Calculated properties

crystal; system; functional; shortest O–Rh bond length between adsorbate and surface [Å]; shortest C–Rh bond length between adsorbate and surface [Å]; d_max(O-C) within the adsorbate [Å]; O–H bond length in the adsorbate [Å]
COOH on Cl-precovered Rh(111) (6.0 Cl/nm²); surface cell area 1.01 nm²; rev-vdW-DF2; 2.09; 2.00; 1.31; 1.01